Within phonons alone in r²SCAN, at 300 K, gamma''-NbNi3 (space group I4/mmm) is found to have a r2SCAN electron mean free path at 300 K, including any spin-orbit correction of 12.9 nm and a ρph(300 K) of 11.03 μΩ-cm.
W7Cr (space group R-3m) was studied in the Boltzmann equation for a metal (on r²SCAN's electron-phonon coupling, with PBEsol's spin-orbit correction), where its r2SCAN electron mean free path at 300 K, including any spin-orbit correction equals 15.2 nm, its phonon-limited electrical resistivity at 300 K (r2SCAN, including any spin-orbit correction) equals 8.47 μΩ-cm, its electrical resistivity of a square nanowire 8 nm wide at 300 K (r2SCAN, with any SOC correction) equals 16.1 μΩ-cm, its Drude relaxation time at 300 K (r2SCAN, with any spin-orbit correction) equals 17.0 fs, its ρ_max/ρ_min over crystal directions equals 1.03 and its electrical resistivity due to phonon scattering at 300 K along the least resistive direction equals 8.40 μΩ-cm.
Within the Boltzmann equation for a metal (on r²SCAN's electron-phonon coupling, with PBEsol's spin-orbit correction), LuB2C2 (space group P4/mbm) is found to have a r2SCAN electron mean free path at 300 K, including any spin-orbit correction of 8.8 nm, a ρph(300 K) of 19.55 μΩ-cm, an electrical resistivity of a square nanowire 8 nm wide at 300 K (r2SCAN, with any SOC correction) of 40.7 μΩ-cm, a Drude relaxation time at 300 K (r2SCAN, with any spin-orbit correction) of 9.0 fs, a r2SCAN electrical resistivity anisotropy ratio (max/min, including any SOC correction) of 1.08 and a phonon-limited resistivity at 300 K along the most conductive direction (r2SCAN, with any spin-orbit correction) of 19.09 μΩ-cm.
Y2SnSe (space group Cmcm) was studied in the Boltzmann equation for a metal (on r²SCAN's electron-phonon coupling, with PBEsol's spin-orbit correction), where its r2SCAN electron mean free path at 300 K, including any spin-orbit correction equals 4.9 nm, its ρph(300 K) equals 65.73 μΩ-cm, its electrical resistivity of a square nanowire 8 nm wide at 300 K (r2SCAN, with any SOC correction) equals 63.6 μΩ-cm, its Drude relaxation time at 300 K (r2SCAN, with any spin-orbit correction) equals 9.4 fs, its r2SCAN electrical resistivity anisotropy ratio (max/min, including any SOC correction) equals 2.14 and its phonon-limited resistivity at 300 K along the most conductive direction (r2SCAN, with any spin-orbit correction) equals 45.77 μΩ-cm.
Pr6Ni2N (space group P21/c) was studied in phonons alone in r²SCAN, at 300 K, where its r2SCAN electron mean free path at 300 K, including any spin-orbit correction equals 1.6 nm and its ρph(300 K) equals 250.07 μΩ-cm.
Ni2ZnB (space group C2/m) was studied in phonons alone in r²SCAN, at 300 K, where its r2SCAN electron mean free path at 300 K, including any spin-orbit correction equals 9.4 nm and its ρph(300 K) equals 13.33 μΩ-cm.
Ca3Pd2Zn9 (space group Immm) was studied in phonons alone in r²SCAN, at 300 K, where its r2SCAN electron mean free path at 300 K, including any spin-orbit correction equals 6.6 nm and its phonon-limited electrical resistivity at 300 K (r2SCAN, including any spin-orbit correction) equals 22.99 μΩ-cm.
TiTaNi6 (space group P-6m2) was studied in the Boltzmann equation for a metal (on r²SCAN's electron-phonon coupling, with PBEsol's spin-orbit correction), where its r2SCAN electron mean free path at 300 K, including any spin-orbit correction equals 9.4 nm, its phonon-limited electrical resistivity at 300 K (r2SCAN, including any spin-orbit correction) equals 27.48 μΩ-cm, its electrical resistivity of a square nanowire 8 nm wide at 300 K (r2SCAN, with any SOC correction) equals 25.9 μΩ-cm, its Drude transport lifetime τtr at T = 300 K equals 20.0 fs, its r2SCAN electrical resistivity anisotropy ratio (max/min, including any SOC correction) equals 2.41 and its phonon-limited resistivity at 300 K along the most conductive direction (r2SCAN, with any spin-orbit correction) equals 16.77 μΩ-cm.